First-principles data

| Formula | Symmetry | System | Method | Result |
|---|---|---|---|---|
| ζ-V2O5 | - | at 300 K | DFT-r2SCAN | cubic anharmonicity of the forces at classical thermal amplitudes as a percentage of the harmonic term 15; four-phonon percentage of the total scattering rate of heat-carrying phonons 17; percentage of κ_lat carried by phonon coherences 11 |
| trigonal CoMnWO6 | #163 | at 600 K | r2SCAN+U | cubic anharmonicity of the forces at classical thermal amplitudes as a percentage of the harmonic term 20; four-phonon percentage of the total scattering rate of heat-carrying phonons 9; percentage of κ_lat carried by phonon coherences 15 |
| SrGe(PO4)2 | C2/c | at 600 K | DFT-r2SCAN | cubic anharmonicity of the forces at classical thermal amplitudes as a percentage of the harmonic term 18; four-phonon percentage of the total scattering rate of heat-carrying phonons 18; percentage of κ_lat carried by phonon coherences 29 |
| Yb2Ru2O7 | Fd-3m | at 600 K | DFT-r2SCAN | cubic anharmonicity of the forces at classical thermal amplitudes as a percentage of the harmonic term 21; four-phonon percentage of the total scattering rate of heat-carrying phonons 11; percentage of κ_lat carried by phonon coherences 22 |
| orthorhombic FeSi2 | #64 | at 600 K | DFT-r2SCAN | cubic anharmonicity of the forces at classical thermal amplitudes as a percentage of the harmonic term 17; four-phonon percentage of the total scattering rate of heat-carrying phonons 7; percentage of κ_lat carried by phonon coherences 8 |
| tetragonal MgGa2SnN4 | #121 | at 300 K | DFT-r2SCAN | cubic anharmonicity of the forces at classical thermal amplitudes as a percentage of the harmonic term 14; four-phonon percentage of the total scattering rate of heat-carrying phonons 2; percentage of κ_lat carried by phonon coherences 0.00 |
| cubic ordered In0.875Al0.125Sb | #216 | at 300 K | r2SCAN+rVV10 | cubic anharmonicity of the forces at classical thermal amplitudes as a percentage of the harmonic term 19; four-phonon percentage of the total scattering rate of heat-carrying phonons 21 |
| monoclinic LaCuMnSe3 | #11 | at 300 K | DFT-r2SCAN | cubic anharmonicity of the forces at classical thermal amplitudes as a percentage of the harmonic term 22; four-phonon percentage of the total scattering rate of heat-carrying phonons 9; percentage of κ_lat carried by phonon coherences 17 |
| Ruddlesden–Popper Sr3Ti2O7 | - | at 300 K | DFT-r2SCAN | cubic anharmonicity of the forces at classical thermal amplitudes as a percentage of the harmonic term 13; four-phonon percentage of the total scattering rate of heat-carrying phonons 14; percentage of κ_lat carried by phonon coherences 17 |
| clinopyroxene CaNiGe2O6 | - | at 600 K | r2SCAN+U | cubic anharmonicity of the forces at classical thermal amplitudes as a percentage of the harmonic term 22; four-phonon percentage of the total scattering rate of heat-carrying phonons 12; percentage of κ_lat carried by phonon coherences 23 |
| Sr3P4 | Fdd2 | at 600 K | r2SCAN+rVV10 | cubic anharmonicity of the forces at classical thermal amplitudes as a percentage of the harmonic term 29; four-phonon percentage of the total scattering rate of heat-carrying phonons 9; percentage of κ_lat carried by phonon coherences 14 |
| monoclinic Mn3Cr3O8 | #12 | at 600 K | r2SCAN+U | cubic anharmonicity of the forces at classical thermal amplitudes as a percentage of the harmonic term 23; four-phonon percentage of the total scattering rate of heat-carrying phonons 7; percentage of κ_lat carried by phonon coherences 5 |
| monoclinic SrAgO2 | #12 | at 300 K | DFT-r2SCAN | cubic anharmonicity of the forces at classical thermal amplitudes as a percentage of the harmonic term 21; four-phonon percentage of the total scattering rate of heat-carrying phonons 8; percentage of κ_lat carried by phonon coherences 4 |
| SrCaSn | Pnma | at 600 K | DFT-r2SCAN | cubic anharmonicity of the forces at classical thermal amplitudes as a percentage of the harmonic term 26; four-phonon percentage of the total scattering rate of heat-carrying phonons 19; percentage of κ_lat carried by phonon coherences 14 |
| tetragonal BaTiN2 | #129 | at 300 K | DFT-r2SCAN | cubic anharmonicity of the forces at classical thermal amplitudes as a percentage of the harmonic term 14; four-phonon percentage of the total scattering rate of heat-carrying phonons 6; percentage of κ_lat carried by phonon coherences 2 |
| trigonal BaCaAg2As2 | #164 | at 300 K | r2SCAN+rVV10 | cubic anharmonicity of the forces at classical thermal amplitudes as a percentage of the harmonic term 22; four-phonon percentage of the total scattering rate of heat-carrying phonons 15; percentage of κ_lat carried by phonon coherences 7 |